Computed values

Q: What does r2SCAN give for a neutral Zn monovacancy (V_Zn) (site 3 of 3) in Zn5Zr4Sc (space group P4/mmm, No. 123) (40-atom simulation cell, with respect to the elemental phases)?
A: The formation energy is 1.91 eV.

Q: What does PET-MAD-S 1.6 (machine-learned potential) give for a neutral V-on-Zr antisite in ZrV4W (space group F-43m) (24-atom cell, from the pure elements)?
A: The formation energy is 0.18 eV.

Task: estimate the r2SCAN+rVV10 result for the neutral S self-interstitial (S_i) in SnLi2S3 (space group C2/c, No. 15) (24-atom simulation cell, with respect to the elemental phases) (remark: doubtful: it includes the strain energy of another functional's geometry).
Answer: formation energy 1.03 eV

Q: What does TM give for a neutral O monovacancy (V_O) (next to 2 Ir and 1 Mo) in Ir3MoO8 (space group R-3, No. 148) (24-atom simulation cell, with respect to the elemental phases) (remark: doubtful: it includes the strain energy of another functional's geometry)?
A: The formation energy is 4.09 eV.

Q: What does PBEsol give for a neutral Sb antisite on the Ti site (Sb_Ti) (14-fold site) in CoTi6Sb2 (space group P-62m, No. 189) (27-atom simulation cell, with respect to the elemental phases)?
A: The formation energy is 0.59 eV.

Q: What does r2SCAN+D3(BJ)-ATM+SOC give for a neutral S monovacancy (V_S) (site 6 of 6) in ZnCd7S6Se2 (space group P3m1, No. 156) (48-atom simulation cell, with respect to the elemental phases)?
A: The formation energy is 3.14 eV.

Q: What does PBEsol give for a neutral interstitial H atom (H_i) in ZnSiO3 (space group R32, No. 155) (40-atom simulation cell, with respect to the elemental phases)?
A: The formation energy is 3.17 eV.

Task: estimate the r2SCAN+D4 result for the neutral H self-interstitial (H_i) in Cs2SiH6 (space group Fm-3m, No. 225) (36-atom simulation cell, with respect to the elemental phases) (remark: doubtful: it includes the strain energy of another functional's geometry).
Answer: formation energy 1.20 eV